| Crystal | System | Method | Remark | Electric quadrupole interaction constant C_Q(⁶⁷Zn) [MHz] |
|---|---|---|---|---|
| amorphous phase of InGaZnO4 (270 K/ps quench) | Zn atom (bonded to 4 O; 3.36 Å from the defect) at an O vacancy holding one H (charge -1; as H on metal; the missing O was bonded to 2 In and 1 Ga; nearest metals Zn at 1.7 Å, In at 2.0 Å, In at 2.5 Å, Zn at 3.0 Å and Ga at 3.5 Å) | HSE06 on r2SCAN geometries | such values missed their lab check; a learned potential made the glass; it may ionize in a larger cell; metals trap two of the electrons, and in HSE06 such forms are almost never as stable as charge +1 | 24.9 |